According to r2SCAN on HSE06 geometries, C<sub>B</sub>–Si<sub>B</sub> in cubic BN (space group F-43m, cubic) (charge +1, spin 1/2, about Cs symmetry, nucleus: B with 4 N at 1.55 to 1.61 Å, 2.58 Å from the atom with the most spin, mean of 2 alike) (remark: this charge is never the stable one; in a test radical the isotropic part was over 25% off the all-electron value) has an isotropic hyperfine parameter a for ¹¹B of 5.49 MHz and a b(¹¹B) (A∥ = a + 2b) of 1.26 MHz.